Simulation summary

1. Nb3N (Pnma): r2SCAN meta-GGA B$_{0}$ 207 GPa
2. Au2 Bi2 Ca1 Ce1 Eu1 O12 Y1 (P1): DFT (PBEsol) B$_{0}$ 101 GPa
3. Al4 As11 Ga7 (P3m1): r2SCAN meta-GGA B$_{0}$ 74 GPa
4. H1 Li2 Mn2 N6 Y1 Zr2 (Cm): r2SCAN meta-GGA B$_{0}$ 134 GPa
5. La3TiP5 (P63/mcm): r2SCAN meta-GGA B$_{0}$ 80 GPa
6. Al2As3F15 (P31m): r2SCAN meta-GGA B$_{0}$ 29 GPa
7. Cs4 Cu1 Ga1 Te4 (P-42m): r2SCAN+rVV10 B$_{0}$ 16 GPa
8. Tm5ZrMnCo9Si2 (P3m1): r2SCAN meta-GGA B$_{0}$ 128 GPa
9. NaCdP (P4/nmm): r2SCAN meta-GGA B$_{0}$ 42 GPa
10. Ir1 Li1 Mn2 Pt2 (P4/mmm): r2SCAN meta-GGA B$_{0}$ 132 GPa
11. CrSeBr (chromium selenide bromide) (F-43m): r2SCAN+rVV10 B$_{0}$ 35 GPa
12. HfTi7 (P-6m2): r2SCAN meta-GGA B$_{0}$ 115 GPa
13. Li$_{3}$Bi (lithium bismuthide) (P6$_{3}$/mmc): r2SCAN+rVV10 B$_{0}$ 27 GPa
14. Mo1 O6 Sn2 (Cc): r2SCAN+U B$_{0}$ 218 GPa
15. Al1 Cu1 Se1 Te1 (Cc): r2SCAN meta-GGA B$_{0}$ 63 GPa
16. Pt2ZnAl (I4/mmm): r2SCAN meta-GGA B$_{0}$ 205 GPa
17. Ca1 La1 O7 W2 (C2/c): r2SCAN+U B$_{0}$ 171 GPa
18. Al2 Mo4 O9 (P-3c1): r2SCAN+U B$_{0}$ 212 GPa
19. Co4 La3 Ni11 (Cmmm): r2SCAN meta-GGA B$_{0}$ 137 GPa
20. tetragonal triiron boride (I-4): r2SCAN meta-GGA B$_{0}$ 190 GPa
21. LiScO$_{2}$ (lithium scandate) (I4$_{1}$/amd): r2SCAN meta-GGA B$_{0}$ 131 GPa
22. Li$_{2}$Se (lithium selenide) (I4$_{1}$md): r2SCAN meta-GGA B$_{0}$ 23 GPa
23. Mn2SeS (Pmma): r2SCAN meta-GGA B$_{0}$ 17 GPa
24. Fe5AlB2 (I4/mcm): r2SCAN meta-GGA B$_{0}$ 172 GPa
25. Cs1 Cu1 Po3 Se1 (P2$_{1}$2$_{1}$2$_{1}$): r2SCAN+rVV10 B$_{0}$ 20 GPa
26. BaFe$_{2}$O$_{3}$(OH)$_{2}$·9H$_{2}$O (P-1): r2SCAN+U+rVV10 B$_{0}$ 25 GPa
27. Au1 Bi1 Eu1 O6 Y1 (P-1): r2SCAN meta-GGA B$_{0}$ 113 GPa
28. ZnO (P42/mnm): r2SCAN+rVV10 B$_{0}$ 140 GPa; vs experiment: ZnO (wurtzite, P63mc): bulk modulus 144 GPa (Voigt average from measured single-crystal stiffnesses)
29. Be3 Fe1 Pd2 (P4/mmm): DFT (PBEsol) B$_{0}$ 196 GPa
30. As2 O6 Pt1 (P-31m): r2SCAN meta-GGA B$_{0}$ 173 GPa
31. As2 Cu1 Mg1 Y1 (P3m1): r2SCAN+rVV10 B$_{0}$ 77 GPa
32. Fe1 O6 Si2 (C2): r2SCAN+U B$_{0}$ 33 GPa